Zn$_3$Cu intermetallic (No. 139), using the Au$_3$Cu cell parameters / r2SCAN+SOC / mean density of states in a window of roughly ±0.2 eV centred on E$_F$ 0.328 states/eV per atom / average v$_F$ 10.85 10⁵ m/s
ZrMoSi$_6$ (zirconium molybdenum silicide) (No. 123) / HSE06 hybrid DFT / mean density of states in a window of roughly ±0.2 eV centred on E$_F$ 0.518 states/eV per atom / spin polarization near the Fermi level -1.56 % / maximum site-projected spin moment 0.587 μB